{"compound": "reaction in water in which the HO2⁻ anion oxidizes the Ge–H bond of the Ge cluster model Ge(GeH3)2(OH)-H", "system": "3 additional explicit water molecules, 1 M etchant, single-step oxidation", "method": "PBE0-D3(BJ)/SMD//B3LYP-D4", "remark": "this method missed its lab check; the change with temperature is unreliable; B3LYP-D4 and ωB97M-V disagree, so the saddle may be misplaced; ωB97M-V's barriers for Ge and SiGe are far above those from measured etch rates", "log₁₀(k_TST/s⁻¹) per bond (80 °C, [etchant] = 1 M)": -3.3}